a-ZrSiO4, reaction Zr-O + NH3 → Zr-NH2 + H-O of one molecule with one Zr-O bond, at one 1.93 Å bond picked for a low transition state and for a low product, with the attacked Zr bonded to 7 O, and the leaving O to 2 Zr at an angle of 116° to the bond, with the molecule beside it, before it reacts by r2SCAN+rVV10 (remark: a learned potential made the glass; other bonds change too) -> distance from the attacked Zr to the leaving O 1.94 Å, distance from the attacked Zr to the molecule's N 2.33 Å, distance from the molecule's N to the transferred H 1.02 Å, distance from the leaving O to the transferred H 2.58 Å